Calculated properties

formula, space group, theory, result
BrHIRb, Ima2, "at 0 K, r²SCAN+rVV10", maximum clamped Pockels coefficient r^S 4.39 pm/V; highest clamped EO figure of merit n³r 25.8 pm/V; clamped (n³r/ε)_max with ε along the field 3.13 pm/V
LiMoO2(PO4), P1, "at 0 K, r²SCAN", maximum clamped Pockels coefficient r^S 7.95 pm/V; constant-strain EO figure of merit n³r in the most favorable direction 43.2 pm/V; max. n³r^S/ε (ε parallel to the field) 6.64 pm/V
LiP2SbSe6, P2_1/c, "at 0 K, the Pockels tensor", maximum clamped Pockels coefficient r^S 0.00 pm/V; max. n³r^S/ε (ε parallel to the field) 0.00 pm/V; constant-strain EO figure of merit n³r in the most favorable direction 0.0 pm/V
w-BN, P63mc, "at 0 K, r²SCAN", maximum clamped Pockels coefficient r^S 0.39 pm/V; highest clamped EO figure of merit n³r 3.8 pm/V; clamped (n³r/ε)_max with ε along the field 0.53 pm/V